gaseous Ti(NHMe)(NMe2)3 (name: tris(dimethylamido)(methylamido)titanium) was studied in binary-encounter-Bethe (BEB) theory on Hartree-Fock orbitals with an ωB97M-V threshold (remark: not checked against measurements), where its peak total electron-impact ionization cross section equals 32.1 Å² and its electron energy at the peak of the ionization cross section equals 76 eV. Within binary-encounter-Bethe (BEB) theory on G0W0 levels//ωB97X-D3(BJ), gaseous P(SH) (name: (sulfanyl)phosphorus) (remark: this method missed its lab check; a ground state's spin is unsure) is found to have a peak total electron-impact ionization cross section of 8.29 Å². gaseous Si(NH2)4 (name: tetraaminosilane) was studied in binary-encounter-Bethe (BEB) theory on Hartree-Fock orbitals with an ωB97M-V threshold (remark: this method missed its lab check), where its peak total electron-impact ionization cross section equals 13.3 Å². gaseous In(vinyl) (name: vinylindium) was studied in binary-encounter-Bethe (BEB) theory on Hartree-Fock orbitals with an ωB97M-V threshold (remark: this method missed its lab check), where its peak total electron-impact ionization cross section equals 9.69 Å². Within binary-encounter-Bethe (BEB) theory on G0W0 levels//ωB97X-D3(BJ), gaseous SiPhF2 (name: difluoro(phenyl)silicon) (remark: this method missed its lab check) is found to have a peak total electron-impact ionization cross section of 18.2 Å². Within binary-encounter-Bethe (BEB) theory on G0W0 levels//ωB97X-D3(BJ), gaseous NbBr4 (name: niobium tetrabromide) (remark: not checked against measurements) is found to have a peak total electron-impact ionization cross section of 21.7 Å² and an electron energy at the peak of the ionization cross section of 62 eV. Within binary-encounter-Bethe (BEB) theory on G0W0 levels//ωB97X-D3(BJ), gaseous ZrCpCl2 (name: dichloro(cyclopentadienyl)zirconium) (remark: not checked against measurements) is found to have a peak total electron-impact ionization cross section of 23.4 Å² and an electron energy at the peak of the ionization cross section of 69 eV. gaseous WCl5(OiPr) (name: pentachloro(isopropoxo)tungsten) was studied in binary-encounter-Bethe (BEB) theory on G0W0 levels//ωB97X-D3(BJ) (remark: not checked against measurements), where its peak total electron-impact ionization cross section equals 32.3 Å² and its electron energy at the peak of the ionization cross section equals 71 eV.